First-principles data

| Compound | Case | Method | Remark | Result |
|---|---|---|---|---|
| (2×1)-reconstructed Si(100) surface with each dimer atom capped by one H | Al atom (in C4H10Al; bonded to 2 C, and to Si of the surface) of the adsorbed product of the step Si-H* + AlEt3 → Si-AlEt2* + C2H6, coverage 0.85 per nm² | HSE06 ΔSCF on r²SCAN+rVV10 geometries | not checked against measurements; the product may have lower forms | ΔBE(Al 2p3/2) relative to Al bound to 3 C in TEAl vapor -1.00 eV |
| indium and niobium co-doped tetragonal-phase HfO$_{2}$ (P42/nmc), at 3.12% and 3.12% of cation sites, respectively | stress-free, one quasi-random Hf30InNbO64 cell | PBEsol | not checked against measurements | ε$_{∞}$ (mean) 5.22 |